Computed values

Crystal, Case, Functional, Remark, "Core-level Ga 2p3/2 binding energy (from the vacuum level of the adsorbate-free surface, calibrated to one measured line) [eV]"
amorphous InGaZnO4 with 6.9 OH groups/nm², "surface Ga atom (bonded to 3 O, and to O of the adsorbate; 1.2 Å below the adsorbate-free surface's top heavy atom) beside intact adsorbed Si(OEt)4, coverage 0.86 × 10¹⁴ cm⁻²", HSE06 ΔSCF on r2SCAN+rVV10 geometries, "its lab check passed, but had no case like this; one small patch, and a learned potential made the glass; the surface is metastable, as it has a lower form; partly dissociated, with a bond stretched by over 18%; its calibration, in a metal, may not carry over; a bond of the surface opens", 1122.37